Compound & Theory & Remark & Result \\
\hline
single Si atom on suspended single-layer h-BN containing a double vacancy & rev-vdW-DF2 on r²SCAN+rVV10 geometries & r2SCAN+rVV10 missed the one such barrier measured; only between two bound sites, not for getting free; leaving the opening costs more; partly strain, at r2SCAN+rVV10's lattice constant & penetration barrier relative to the lowest-energy binding site 0.66 eV \\
one Re atom on free-standing monolayer 1T-TiS2 with two S vacancies, one in each face and as close as they can be & rev-vdW-DF2 on r²SCAN+rVV10 geometries & not checked against measurements; the empty opening is metastable; assumes that the spin changes freely; a lower state that displaces an atom of the sheet isn't counted & permeation barrier across the sheet, referenced to the lowest-energy site 1.26 eV \\